| Formula | Symmetry | Method | Result |
|---|---|---|---|
| Na2CuFeF7 | Cc | r2SCAN+U shifted to the HSE06 gap | 589 nm index of refraction with vibration direction nearly normal to (001) 1.46; refractive index along the b axis at 589 nm 1.48; RI at 589 nm (vibration direction 7° from a) 1.49 |
| GdRh | Pm-3m | r2SCAN | interband contribution to ε$_2$ at 3 eV 12; interband contribution to ε$_2$ at 5 eV 11 |
| antiperovskite Mn$_4$N | Pm$\bar{3}$m, No. 221 | r2SCAN | position of the reflectivity dip 450 nm; reflectance at the local minimum of the reflection spectrum 42 % |
| PbIn$_2$PaBr$_8$ | P2/m, No. 10 | r2SCAN+rVV10 shifted to the HSE06 gap | optical absorption edge at 1 μm⁻¹ (direct transitions only) 3.74 eV; calculated E$_{onset}$ − E$_g$ 0.92 eV; optical absorption edge at 10 μm⁻¹ (direct transitions only) 4.27 eV; direct absorption coefficient at 589 nm 0.00 per μm; ideal solar conversion efficiency of a 0.5 micron thick PV cell without phonon-assisted absorption 0.6 % |
| Ca$_2$CdSnCl$_8$ | P2/m, No. 10 | r2SCAN+rVV10 shifted to the HSE06 gap | optical absorption edge at 1 μm⁻¹ (direct transitions only) 4.48 eV; calculated E$_{onset}$ − E$_g$ 0.25 eV; optical absorption edge at 10 μm⁻¹ (direct transitions only) 4.62 eV; direct absorption coefficient at 589 nm 0.00 per μm; ideal solar conversion efficiency of a 0.5 micron thick PV cell without phonon-assisted absorption 0.0 % |
| InTeS$_2$ | R$\bar{3}$m, No. 166 | r2SCAN+rVV10 | electronic density of states at the Fermi level N(E$_F$) 0.33 per eV per atom |
| C$_2$H$_{12}$Cl$_4$N$_6$Zn | P$\bar{1}$, No. 2 | r2SCAN+rVV10 | d$_{NN}$(N–H) 1.01 Å; d$_{NN}$(C–N) 1.33 Å; d$_{NN}$(Zn–Cl) 2.25 Å |
| NiPd$_4$Ag | P4/mmm, No. 123 | r2SCAN | reflectivity at 450 nm 60 %; reflectivity at 550 nm 65 %; reflectivity at 633 nm 68 %; reflectivity at 650 nm 69 % |